{"compound": "θ-Al2Cu", "method": "WC", "density of electronic states g(E) within roughly 0.4 eV on either side of the Fermi level [states/eV per atom]": 0.339}
{"compound": "Ba2Ti6O13", "space_group": "No. 12", "method": "HSEsol", "density of electronic states g(E) within roughly 0.4 eV on either side of the Fermi level [states/eV per atom]": 0.089}
{"compound": "Hf3Ta2Ge3", "space_group": "No. 193", "system": "V_Hf[0], 32-atom cell", "method": "r²SCAN", "density of electronic states g(E) within roughly 0.4 eV on either side of the Fermi level [states/eV per atom]": 0.426}
{"compound": "ordered RhGe0.75Si0.25", "space_group": "No. 6", "method": "r²SCAN", "density of electronic states g(E) within roughly 0.4 eV on either side of the Fermi level [states/eV per atom]": 0.422}
{"compound": "Zn3Al", "space_group": "No. 139", "system": "V_Zn[0] (site 1 of 2), 32-atom cell", "method": "PBEsol", "density of electronic states g(E) within roughly 0.4 eV on either side of the Fermi level [states/eV per atom]": 0.320}
{"compound": "Ta2Co", "space_group": "No. 140", "system": "Fe_Co, 1 in 8", "method": "LDA", "density of electronic states g(E) within roughly 0.4 eV on either side of the Fermi level [states/eV per atom]": 0.967}
{"compound": "Ta2Mn3Ge", "space_group": "P63/mmc", "method": "HSE06", "density of electronic states g(E) within roughly 0.4 eV on either side of the Fermi level [states/eV per atom]": 0.470, "degree of spin polarisation around EF [%]": -10.08, "highest spin moment of any atom [μB]": 2.783}
{"compound": "Pd13Ag3", "space_group": "Amm2", "method": "HSEsol", "density of electronic states g(E) within roughly 0.4 eV on either side of the Fermi level [states/eV per atom]": 0.979}